Calculated properties

[DFT (r2SCAN)] amorphous indium gallium zinc oxide with an atomic ratio of In:Ga:Zn = 2:3:1, In atom (bonded to 5 O; 2.50 Å from the defect) at interstitial H (charge -1; as a hydroxyl; nearest metals Zn at 2.4 Å, In at 2.5 Å, In at 2.5 Å, In at 2.6 Å and In at 2.9 Å) (remark: such values missed their lab check, which had only other elements; a learned potential made the glass; metals trap two of the electrons, and in HSE06 such forms are almost never as stable as charge +1; includes a lasting rearrangement of the glass): ¹¹⁵In nuclear quadrupole coupling constant (C_Q) = 118 MHz, quadrupolar asymmetry = 0.30
[rev-vdW-DF2 on r2SCAN+rVV10 geometries] hydrogenated amorphous SiCN with 21 atomic percent hydrogen (simulated as Si₄₆N₃₂C₂₆H₂₈), one Kr atom (remark: not checked against measurements; the glass is a bond-switching model; in some cells counted from a lower form of the glass): median of E_TS − E_min for diffusion over 5 cells (TS: highest point of the easiest path through the glass, min: lowest-energy site) = 3.13 eV
[DD-PBE0] interstitial O in amorphous In-Ga-Zn oxide (In:Ga:Zn = 1:1:4), at a site where it rests at charge 0 as a peroxide ion, with O bonded to Zn at 2.09 Å, Zn at 2.48 Å, In at 2.58 Å, and O bonded to Zn at 2.07 Å, In at 2.20 Å, In at 2.23 Å, Fermi level at the conduction band minimum, against ½O2 (remark: a learned potential made the glass; not checked against measurements, and a related check on crystals missed; a single hole may be bound too weakly; one site in one model): formation energy in charge state -1 = -0.02 eV
[r2SCAN+rVV10] a free-standing (101) film of 8 cation layers cut from polar orthorhombic (Pca21) HfO2, polar axis c, with 2 × (O replaced by 2 F) on each face per 36 Å² cell (remark: not checked against measurements; it may have no barrier to the lower form; only metastable): average bond length in cation layer 7 from the positive polar surface = 2.136 Å, average bond length in cation layer 8 from the positive polar surface = 2.014 Å
[DFT (PBEsol)] Mo vacancy on Al/Mo-terminated A15 Mo3Al(211), lowest-energy termination, no surface reconstruction (remark: the same calculation in r2SCAN missed its lab check on pure metals' adatoms; a lower path may exist; this ideal face wouldn't be stable in equilibrium): barrier height for migration along the [011̄] direction = 3.41 eV, diffusion activation energy Q = E_f + E_m along [011̄], stoichiometric crystal at 300 °C = 3.72 eV
[PBEsol + Landauer transport] Ti at the Σ11 (113)[11̄0] symmetric tilt grain boundary in fcc Al, on Al sites, solute coverage 1.08 atoms/nm² (remark: the same calculation in r2SCAN missed its lab check on pure metals' clean boundaries; may not be converged): segregation-induced change in GB specific resistance = 0.1 fΩ m², area-normalized resistance = 0.390 fΩ m², mean probability of electron backscattering at the interface = 37.2 %, Landauer conductance per unit cross-sectional area = 0.9526 ×10¹⁵ S/m²
[r2SCAN+rVV10] isolated slab with 4 metal-atom layers built from bulk ferroelectric Pca21 Hf₀.₅Zr₀.₅O₂ in the (001) orientation, spontaneous polarization along c, Hf/Zr/Hf/Zr plane sequence, 1 OH⁻/26 Å² added to the + face, 1 H⁺/26 Å² to the − face (remark: not checked against measurements; sensitive to the arrangement of H; the k-mesh can miss a band edge): electron affinity E_vac − E_C (bulk E_C, surface with positive bound polarization charge) = 2.37 eV, electron affinity of the P− face measured from the bulk E_C = 2.31 eV
[r2SCAN+rVV10+SOC] free-standing InSe monolayer with Au at the Se site (remark: such values missed their lab check): (0/-1) charge transition level above the VBM = 1.92 eV, (0/-1) charge transition level below the CBM = 0.13 eV, ε(0/-1) − E_vac = -4.32 eV